C4H12CuN2O4 (P21/c, No. 14), at a pressure of 2 GPa by GW (G0W0 from r²SCAN) -> theoretical electronic band gap 4.95 eV
Zn2SbFe3O8 (R-3m, No. 166) by r2SCAN meta-GGA -> B_0 166 GPa
Mn3Si (Pm-3n, No. 223), at a pressure of 8 GPa by HISS -> net spin moment 3.02 Bohr magnetons per atom
C2H8ClN5O (P-1, No. 2), uniaxial strain ∥ [001]: -4.5% by rVV10 (remark: doubtful: the cell isn't fully relaxed) -> directionally averaged hole effective mass (harmonic mean) 4.188 m_e, E_strain 2.475 meV per atom, σ (uniaxial, tension positive) -1.813 GPa
cubic TiS2 (Fd-3m, No. 227), uniaxial strain ∥ [001]: -0.8% by r²SCAN-L -> theoretical electronic band gap 0.00 eV; vs experimental value: unstrained TiS2 (C6 (CdI2 type), P-3m1): optical gap = 0.7 eV (298 K, near-stoichiometric, slightly Ti-rich)
CoTiN2 (P3m1) by PET-OMat-S (machine-learned potential) -> volume 9.9 Å^3/atom
Zr3Co2Cu (P4/mmm) by MS0 -> density of states N(E) averaged over approximately E_F ± 0.2 eV 1.011 states/eV per atom
Hf2FeCu (P4/mmm) by DFT (PBEsol) (remark: without LO-TO splitting) -> highest phonon wavenumber at q = 0 (without LO–TO splitting) 199 1/cm
Ir2RhSe8 (P-1) by vdW-DF-C09 -> density of states N(E) averaged over approximately E_F ± 0.4 eV 0.361 states/eV per atom
Ca3ZnO (Pm-3m), +1% biaxial strain in the (110) plane by r2SCAN meta-GGA -> volume 22.5 Å^3/atom
Cd2B2SiO7 (P-421m, No. 113) by SevenNet-0 (machine-learned potential) -> formation energy from the elements -2.12 eV atom⁻¹
BaPbRuGe2 (I4mm, No. 107) by DFT-LDA -> formation energy from the elements -0.33 eV atom⁻¹
Au2AlBSe4 (I-4, No. 82) by PBE0 -> theoretical electronic band gap 1.97 eV
Ni4Ag5 (I4/mmm, No. 139), lattice parameters set to Ni4Cu5 values by mTASK -> density of states N(E) averaged over approximately E_F ± 0.2 eV 0.778 states/eV per atom
SmScP2 (R-3m) by WC -> density of states N(E) averaged over approximately E_F ± 0.2 eV 3.351 states/eV per atom, mean Fermi velocity ⟨v_F⟩ 0.591 10⁵ m/s, spin polarization P close to the Fermi level 94.48 %, maximum atom-resolved spin moment 5.326 Bohr magnetons
CdZn4Se2Te3 (C2/m, No. 12), at a pressure of 1.5 GPa by r2SCAN meta-GGA -> lattice constant a 13.34 Å, b lattice parameter 3.872 Å, c-axis length 9.889 Å, mass per unit volume 6.753 g/cm^3, avg. NN distance r_NN 2.651 Å, average nearest-neighbor distance at the 6-coordinate Zn site 2.816 Å
VRhTe (F-43m) by WC -> formation energy from the elements -0.15 eV atom⁻¹
C6FCl2N3O6 (C2, No. 5), at a pressure of 1.5 GPa by LMBJ -> m_e* 2.76 m_e
Ta5Fe4Cu (P4/mmm) by r2SCAN meta-GGA (remark: doubtful: it includes the strain energy of another functional's geometry) -> formation energy from the elements 0.02 eV atom⁻¹
Ge2Si3 (Imma, No. 74), -1% biaxial strain parallel to (010) by r2SCAN meta-GGA -> lattice constant a 3.869 Å, b lattice parameter 3.928 Å, c-axis length 27.29 Å, mass per unit volume 3.676 g/cm^3, avg. NN distance r_NN 2.364 Å, shortest Si–neighbor distance in the first coordination shell 2.346 Å
Hf7Co6 (R-3m, No. 166) by r²SCAN+rVV10 -> density of states N(E) averaged over approximately E_F ± 0.4 eV 0.861 states/eV per atom
In2Ga3P4Sb (R3m, No. 160), uniaxial strain ∥ [11-20]: -4.5% by HSE06 hybrid DFT -> theoretical electronic band gap 0.00 eV
PbSn2ZnS4 (Pmm2) by TPSS (remark: doubtful: it includes the strain energy of another functional's geometry) -> formation energy from the elements -0.44 eV atom⁻¹
MgAuBi (P63/mmc) by PET-OMAD-S (machine-learned potential) (remark: without LO-TO splitting) -> highest phonon wavenumber at q = 0 (without LO–TO splitting) 258 1/cm